With r2SCAN+rVV10, we obtain for the (010) surface of YTaN2O in Pmc21 (10.9 Å film) a surface energy of 1.44 J/m².
Calculations on a substitutional Lu impurity at the Ca site in Na3Ca3AlSb4 in P63mc (1 out of 12) with PBEsol (remark: doubtful) yield a net spin moment of the cell of 0.500 μB and a largest spin moment on one atom of 0.075 μB.